| Crystal | Symmetry | Case | Theory | Remark | Principal component of A(¹⁷⁷Hf) with the smallest absolute value [MHz] | Intermediate-magnitude principal value of the ¹⁷⁷Hf hyperfine tensor [MHz] | Largest-magnitude principal value of the ¹⁷⁷Hf hyperfine tensor [MHz] |
|---|---|---|---|---|---|---|---|
| monoclinic hafnia | P21/c | Br_O, charge 0, spin 1/2, on the O site with 3 Hf at a mean 2.08 Å, about C1 symmetry, nucleus: Hf with 7 O at 2.04 to 2.28 Å, 3.05 Å from the atom with the most spin | HSE06 | hardly checked against measurements for such a metal; the orbital term is left out, and may be large; the isotropic part lacks core polarization | -8.33 | -24.1 | -29.9 |